## tetragonal (P42/nmc) phase of Hf₀.₇₅Zr₀.₂₅O₂ doped with Gd on 12.5% of cation sites, with 3.12% of the O sites vacant for charge compensation, stress-free, one quasi-random Hf21Zr7Gd4O62 cell
r²SCAN+rVV10 results
remark: not checked against measurements; the cell is held, and may deform if free; nearer to cubic than to tetragonal
direction-averaged optical permittivity: 4.76

## monoclinic (P21/c) HfO2 with Ca on 6.25% of the cation sites and W on 6.25% of the cation sites, stress-free, one quasi-random Hf28Ca2W2O64 cell
r²SCAN+rVV10 results
remark: not checked against measurements
direction-averaged optical permittivity: 4.69

## monoclinic (P21/c) ZrO2 with Si on 3.12% of the cation sites and Ti on 3.12% of the cation sites, stress-free, one quasi-random Zr30SiTiO64 cell
PBEsol results
remark: not checked against measurements
direction-averaged optical permittivity: 5.29

## baddeleyite-type HfO₂ (P21/c) containing compensating V_O on 3.12% of the O sublattice and 12.5% La (cation basis) that fills in turn neighboring cation planes whose normal is the polar phase's b axis, stress-free, Hf28La4O62 cell
HSE06 results
remark: not checked against measurements
direction-averaged optical permittivity: 4.23

## monoclinic (P21/c) Hf0.5Zr0.5O2 with Y on 9.38% of the cation sites and V on 9.38% of the cation sites, stress-free, one quasi-random Hf13Zr13Y3V3O64 cell
LDA results
remark: not checked against measurements
direction-averaged optical permittivity: 5.50

## tetragonal (P42/nmc) ZrO2 with Ge on 3.12% of the cation sites and Ce on 3.12% of the cation sites, stress-free, one quasi-random Zr30GeCeO64 cell
LDA results
remark: not checked against measurements
direction-averaged optical permittivity: 5.65

## monoclinic (P21/c) ZrO₂ with N on 1.56% of the anion sites and Cl on 1.56% of the anion sites, stress-free, Zr32O62NCl cell
r²SCAN+rVV10 results
remark: not checked against measurements
direction-averaged optical permittivity: 4.99

## tetragonal (P42/nmc) Hf0.5Zr0.5O2 with Pr on 6.25% of the cation sites and compensating vacancies on 1.56% of the O sites, stress-free, one quasi-random Hf15Zr15Pr2O63 cell
LDA results
remark: not checked against measurements; the tetragonal cell is distorted, and is tetragonal only on average
direction-averaged optical permittivity: 5.33

## monoclinic P21/c HfO₂ co-doped with Al (9.38%) and P (9.38%) on the cation sublattice, stress-free, one quasi-random Hf26Al3P3O64 cell
r2SCAN results
remark: not checked against measurements
direction-averaged optical permittivity: 4.23

## HfO₂ (orthorhombic, Pca21, polar) with 1.56% of the anions replaced by Se, stress-free, Hf32O63Se cell
LDA results
remark: not checked against measurements
direction-averaged optical permittivity: 5.31

## monoclinic (P21/c) ZrO2 with La on 3.12% of the cation sites and V on 3.12% of the cation sites, stress-free, one quasi-random Zr30LaVO64 cell
r2SCAN results
remark: not checked against measurements
direction-averaged optical permittivity: 4.92

## tetragonal (P42/nmc) HfO2 with Si on 6.25% of the cation sites and Ti on 6.25% of the cation sites, stress-free, one quasi-random Hf28Si2Ti2O64 cell
r2SCAN results
remark: not checked against measurements; the tetragonal cell is distorted, and is tetragonal only on average; the cell is held, and may deform if free
direction-averaged optical permittivity: 4.72

## Hf₀.₇₅Zr₀.₂₅O₂:Sc (12.5 cat%) in the monoclinic P21/c phase with compensating V_O on 3.12% of sites, stress-free, one quasi-random Hf21Zr7Sc4O62 cell
r²SCAN+rVV10 results
remark: not checked against measurements
direction-averaged optical permittivity: 4.57

## polar orthorhombic (Pca21) HfO2 with Sc on 6.25% of the cation sites and H on 3.12% of the anion sites, stress-free, one quasi-random Hf30Sc2O62H2 cell
r²SCAN+rVV10 results
remark: not checked against measurements
direction-averaged optical permittivity: 4.74

## t-HfO₂ (space group P42/nmc) with 3.12% Mg on cation sites, 1.56% compensating V_O and 3.12% uncompensated V_O, each per O site, stress-free, one quasi-random Hf31MgO61 cell
LDA results
remark: not checked against measurements; the tetragonal cell is distorted, and is tetragonal only on average; the cell is held, and may deform if free; the atoms moved further after the cell was relaxed, which leaves some stress
direction-averaged optical permittivity: 5.56

## Hf₀.₅Zr₀.₅O₂:Tm (12.5 cat%) in the monoclinic P21/c phase with compensating V_O on 3.12% of sites, stress-free, one quasi-random Hf14Zr14Tm4O62 cell
PBEsol results
remark: not checked against measurements
direction-averaged optical permittivity: 4.96

## tetragonal (P42/nmc) Hf0.5Zr0.5O2 with Ti on 12.5% of the cation sites, clamped to the polar phase's (111) plane at +2% biaxial strain, in its own lowest orientation, one quasi-random Hf14Zr14Ti4O64 cell
LDA results
remark: not checked against measurements; the tetragonal cell is distorted, and is tetragonal only on average
direction-averaged optical permittivity: 5.49

## tetragonal (P42/nmc) Hf0.5Zr0.5O2 with Tm on 6.25% of the cation sites and compensating vacancies on 1.56% of the O sites, stress-free, one quasi-random Hf15Zr15Tm2O63 cell
r2SCAN results
remark: not checked against measurements
direction-averaged optical permittivity: 4.85

## Mg,Mo-codoped polar orthorhombic ZrO₂ (Pca2₁) with 6.25% Mg and 6.25% Mo on the cation sites, stress-free, one quasi-random Zr28Mg2Mo2O64 cell
LDA results
remark: not checked against measurements
direction-averaged optical permittivity: 5.69

## monoclinic P21/c ZrO₂ co-doped with Sr (6.25%) and Ta (12.5%) on the cation sublattice, stress-free, one quasi-random Zr26Ta4Sr2O64 cell
r2SCAN results
remark: not checked against measurements
direction-averaged optical permittivity: 4.87

## Ga/V co-doped tetragonal HfO₂ (P42/nmc) with 9.38% Ga and 9.38% V on the cation sites, stress-free, one quasi-random Hf26Ga3V3O64 cell
PBEsol results
remark: not checked against measurements; the tetragonal cell is distorted, and is tetragonal only on average
direction-averaged optical permittivity: 5.32

## ZrO₂:Ho (18.8 cat%) in the monoclinic P21/c phase with compensating V_O on 4.69% of sites, stress-free, one quasi-random Zr26Ho6O61 cell
PBEsol results
remark: not checked against measurements
direction-averaged optical permittivity: 5.03

## polar orthorhombic (Pca21) Hf₀.₅Zr₀.₅O₂ with Sc on 3.12% of the cation sites and H on 1.56% of the anion sites, stress-free, one quasi-random Zr16Hf15ScO63H cell
PBEsol results
remark: not checked against measurements
direction-averaged optical permittivity: 5.34

## tetragonal (P42/nmc) phase of ZrO₂ doped with Nd on 6.25% of cation sites, with 1.56% of the O sites vacant for charge compensation, clamped to the polar phase's (111) plane at +2% biaxial strain, in its own lowest orientation, one quasi-random Zr30Nd2O63 cell
PBEsol results
remark: not checked against measurements; the tetragonal cell is distorted, and is tetragonal only on average
direction-averaged optical permittivity: 5.42